Computed values

(010) Ti4TaRu surface in C2/m, monoclinic, slab thickness = 6.7 Å by optB88-vdW => calculated energy gap 0.00 eV